DFT results

Q: What does DFT (r2SCAN) give for the (1 0 0) face of AgPd2Ca2 (Immm) (6.7 Å film)?
A: The electronic density of states near the Fermi level (within about 0.2 eV) is 0.462 states/eV per atom.

Q: What does BEEF-vdW give for AlLa5Mg4 (P4/mmm)?
A: The electronic density of states near the Fermi level (within about 0.2 eV) is 1.103 states/eV per atom.

Task: estimate the DFT (r2SCAN) result for the (101) surface of CaY2O2 (I4/mmm) (11.3 Å film) (remark: doubtful).
Answer: electronic density of states near the Fermi level (within about 0.2 eV) 0.679 states/eV per atom

Q: What does hybrid DFT (HSE06) give for the (0 0 1) face of NbTiSb (P4/nmm) (17.6 Å film)?
A: The electronic density of states near the Fermi level (within about 0.2 eV) is 0.532 states/eV per atom.

Task: estimate the HSE12s result for the (1 0 1) face of Ga4V2Zr (I4/mmm) (12.0 Å film).
Answer: electronic density of states near the Fermi level (within about 0.2 eV) 0.362 states/eV per atom

Task: estimate the DFT (r2SCAN) result for Ni2PtW (I-4m2).
Answer: electronic density of states near the Fermi level (within about 0.2 eV) 0.623 states/eV per atom and mean Fermi velocity ⟨vF⟩ 3.324 10⁵ m/s

Q: What does r2SCAN+SOC give for the (0 1 0) face of SnAgAu4 (C2/m) (13.2 Å film) (remark: doubtful)?
A: The electronic density of states near the Fermi level (within about 0.2 eV) is 0.242 states/eV per atom.

Q: What does r2SCAN+rVV10 give for Al3Cu2Ru (P4/mmm)?
A: The electronic density of states near the Fermi level (within about 0.2 eV) is 0.176 states/eV per atom.

Q: What does DFT (PBEsol) give for a thin film exposing the (110) face of Pt5Rh4 (about 12 Å thick ({100} on the underlying cubic axes), with Ir for the outermost Pt)?
A: The electronic density of states near the Fermi level (within about 0.2 eV) is 1.568 states/eV per atom.

Task: estimate the DFT (PBEsol) result for the (1 1 0) face of Au4Ca3Ge2 (C2/m) (8.2 Å film).
Answer: electronic density of states near the Fermi level (within about 0.2 eV) 0.410 states/eV per atom

Q: What does hybrid DFT (HSE06) give for the (10-11) face of Co6HfSi6 (P6/mmm) (3.7 Å film)?
A: The electronic density of states near the Fermi level (within about 0.2 eV) is 0.383 states/eV per atom.

Q: What does hybrid DFT (HSE06) give for the (1 0 0) face of Al2Ta3 (P4/mbm) (13.8 Å film)?
A: The electronic density of states near the Fermi level (within about 0.2 eV) is 0.411 states/eV per atom.